Computed values

crystal & space group & method & result & measured \\
\hline
AgV$_{2}$O$_{5}$ & Pnma & r²SCAN+U & density 4.48 g/cm³; energy above competing phases 6 meV/atom & - \\
PdNbO4 & I4/mcm & DFT-r2SCAN & density 7.02 g/cm³; energy above competing phases 151 meV/atom; cohesive energy 5.40 eV/atom & - \\
LiV$_{2}$Mo$_{4}$N$_{8}$ & Pbam & DFT-r2SCAN & density 6.90 g/cm³; energy above competing phases 22 meV/atom; cohesive energy 5.63 eV/atom; states at Fermi level 0.33 per eV per atom & - \\
layered hexagonal scandium(III) nitride & - & DFT-r2SCAN & density 3.66 g/cm³; cohesive energy 6.47 eV/atom & ScN (phase not stated): density = 4.21 g/cm³ (theoretical density, cubic); ScN (rock-salt, Fm-3m): cohesive energy = 6.7 eV per atom \\
NiAuTe & Cm & r²SCAN+rVV10 & density 11.84 g/cm³; energy above competing phases 48 meV/atom; cohesive energy 3.83 eV/atom; states at Fermi level 0.49 per eV per atom & - \\
BaGeO$_{2}$(SO$_{4}$) & P-1 & DFT-r2SCAN & density 4.28 g/cm³; energy above competing phases 62 meV/atom; cohesive energy 5.06 eV/atom & - \\
Nb4S5 & Cmc21 & r²SCAN+rVV10 & density 5.72 g/cm³; energy above competing phases 97 meV/atom; cohesive energy 5.90 eV/atom; states at Fermi level 0.34 per eV per atom & - \\
Hf$_{2}$MoO$_{7}$ & R3m & r²SCAN+rVV10 & density 6.07 g/cm³; energy above competing phases 211 meV/atom; cohesive energy 6.88 eV/atom & - \\